{"compound": "Ba5Ta4O15", "space_group": "P-3m1", "method": "DFT-LDA", "ρ [g cm⁻³]": 8.34, "energy above the lowest-energy combination of other phases [meV/atom]": -48}
{"compound": "beta-Co2As2O7", "space_group": "C2/m", "method": "r2SCAN meta-GGA", "ρ [g cm⁻³]": 4.85, "energy above the lowest-energy combination of other phases [meV/atom]": 46, "cohesive energy per atom [eV atom⁻¹]": 4.47}
{"compound": "Ge₃Se₂Te", "space_group": "Cmc2₁", "method": "r2SCAN+rVV10", "ρ [g cm⁻³]": 5.47, "energy above the lowest-energy combination of other phases [meV/atom]": 7, "cohesive energy per atom [eV atom⁻¹]": 3.53}
{"compound": "Li3CaAg2", "space_group": "C2/m", "method": "r2SCAN meta-GGA", "ρ [g cm⁻³]": 3.78, "energy above the lowest-energy combination of other phases [meV/atom]": 13, "cohesive energy per atom [eV atom⁻¹]": 2.26, "DOS at the Fermi level [per eV per atom]": 0.40}
{"compound": "Ni₆SbY₁₂", "space_group": "Im3̄", "method": "r2SCAN meta-GGA", "ρ [g cm⁻³]": 5.54, "energy above the lowest-energy combination of other phases [meV/atom]": -3, "cohesive energy per atom [eV atom⁻¹]": 4.61, "DOS at the Fermi level [per eV per atom]": 0.90}
{"compound": "Cu3SnS4", "space_group": "I-42m", "measured": "density = 4.56 g/cm³ (kuramite, calculated from cell, X-ray)", "method": "r2SCAN+rVV10", "ρ [g cm⁻³]": 4.79, "cohesive energy per atom [eV atom⁻¹]": 3.96, "DOS at the Fermi level [per eV per atom]": 0.466}
{"compound": "cementite-type PPd₃", "measured": "density = 10.275 g/cm³ (x-ray)", "method": "r2SCAN meta-GGA", "ρ [g cm⁻³]": 9.92, "energy above the lowest-energy combination of other phases [meV/atom]": -52, "cohesive energy per atom [eV atom⁻¹]": 4.43, "DOS at the Fermi level [per eV per atom]": 0.32}
{"compound": "AlCdCuTe₃", "space_group": "I4̄2d", "method": "r2SCAN+rVV10", "ρ [g cm⁻³]": 5.52, "energy above the lowest-energy combination of other phases [meV/atom]": 13, "cohesive energy per atom [eV atom⁻¹]": 3.21}
{"compound": "AsInSe", "space_group": "Pnma", "method": "r2SCAN+rVV10", "ρ [g cm⁻³]": 5.61, "energy above the lowest-energy combination of other phases [meV/atom]": 17, "cohesive energy per atom [eV atom⁻¹]": 3.24}
{"compound": "O₅PaTa", "space_group": "C2/c", "method": "r2SCAN meta-GGA", "ρ [g cm⁻³]": 8.22, "energy above the lowest-energy combination of other phases [meV/atom]": -10, "cohesive energy per atom [eV atom⁻¹]": 7.53}
{"compound": "In2Ga3P3S3", "space_group": "Pmm2", "method": "r2SCAN meta-GGA", "ρ [g cm⁻³]": 4.08, "energy above the lowest-energy combination of other phases [meV/atom]": 32, "cohesive energy per atom [eV atom⁻¹]": 3.54}
{"compound": "Ag₂Pd₂Zn", "space_group": "I4/mmm", "method": "r2SCAN meta-GGA", "ρ [g cm⁻³]": 10.60, "energy above the lowest-energy combination of other phases [meV/atom]": -7, "cohesive energy per atom [eV atom⁻¹]": 3.39, "DOS at the Fermi level [per eV per atom]": 0.24}
{"compound": "GeTa", "space_group": "P2₁3", "method": "DFT-LDA", "ρ [g cm⁻³]": 13.10, "energy above the lowest-energy combination of other phases [meV/atom]": 15, "DOS at the Fermi level [per eV per atom]": 0.33}
{"compound": "trigonal Bi₂Br₉Cs₃", "measured": "density = 4.65 g/cm³", "method": "r2SCAN+rVV10", "ρ [g cm⁻³]": 4.82, "energy above the lowest-energy combination of other phases [meV/atom]": -19, "cohesive energy per atom [eV atom⁻¹]": 2.91}
{"compound": "TiWB", "space_group": "Fmmm", "method": "r2SCAN meta-GGA", "ρ [g cm⁻³]": 10.99, "energy above the lowest-energy combination of other phases [meV/atom]": 80, "cohesive energy per atom [eV atom⁻¹]": 6.82, "DOS at the Fermi level [per eV per atom]": 0.60}
{"compound": "LuRbS₃Zn", "space_group": "Cmcm", "method": "r2SCAN+rVV10", "ρ [g cm⁻³]": 4.80, "energy above the lowest-energy combination of other phases [meV/atom]": 2, "cohesive energy per atom [eV atom⁻¹]": 4.46}
{"compound": "Co₄GaSi₃Sr₂", "space_group": "P4mm", "method": "r2SCAN meta-GGA", "ρ [g cm⁻³]": 5.57, "energy above the lowest-energy combination of other phases [meV/atom]": 50, "cohesive energy per atom [eV atom⁻¹]": 4.32, "DOS at the Fermi level [per eV per atom]": 0.37}
{"compound": "CsCl-type MgO", "measured": "MgO (Fm-3m): density = 3.58 g/cm³ (Irtran 5), cohesive energy = 238.9 kcal/mol, or 5.18 eV per atom (enthalpy of atomisation at 298 K)", "method": "r2SCAN meta-GGA", "ρ [g cm⁻³]": 3.71, "energy above the lowest-energy combination of other phases [meV/atom]": 810, "cohesive energy per atom [eV atom⁻¹]": 4.44}
{"compound": "BiInS₂", "space_group": "P2₁/m", "method": "r2SCAN+rVV10", "ρ [g cm⁻³]": 6.10, "energy above the lowest-energy combination of other phases [meV/atom]": 23, "cohesive energy per atom [eV atom⁻¹]": 3.39}
{"compound": "ordered K₀.₅Na₀.₅Cl", "space_group": "R3̄m", "measured": "K0.5Na0.5Cl (alloy, Fm-3m): density = 2.0368 g/cm³ (directly measured bulk density, includes Schottky defects)", "method": "r2SCAN meta-GGA", "ρ [g cm⁻³]": 2.09, "energy above the lowest-energy combination of other phases [meV/atom]": 19, "cohesive energy per atom [eV atom⁻¹]": 3.28}
{"compound": "AsPt₃Tl", "space_group": "P4mm", "method": "r2SCAN+rVV10", "ρ [g cm⁻³]": 15.41, "energy above the lowest-energy combination of other phases [meV/atom]": -24, "cohesive energy per atom [eV atom⁻¹]": 5.04, "DOS at the Fermi level [per eV per atom]": 0.18}
{"compound": "cubic InP", "space_group": "F4̄3m", "measured": "density = 4.78 g/cm³ (zincblende), cohesive energy = 3.36 eV per atom (atomisation enthalpy)", "method": "r2SCAN+rVV10", "ρ [g cm⁻³]": 4.75, "energy above the lowest-energy combination of other phases [meV/atom]": -250, "cohesive energy per atom [eV atom⁻¹]": 3.45}
{"compound": "GaN₂V₄", "space_group": "Cmcm", "method": "r2SCAN meta-GGA", "ρ [g cm⁻³]": 6.50, "energy above the lowest-energy combination of other phases [meV/atom]": 74, "cohesive energy per atom [eV atom⁻¹]": 5.34, "DOS at the Fermi level [per eV per atom]": 0.63}
{"compound": "Bi₄C₃Sc₁₀", "space_group": "I4/mmm", "method": "r2SCAN meta-GGA", "ρ [g cm⁻³]": 6.40, "energy above the lowest-energy combination of other phases [meV/atom]": 0, "cohesive energy per atom [eV atom⁻¹]": 5.04, "DOS at the Fermi level [per eV per atom]": 0.69}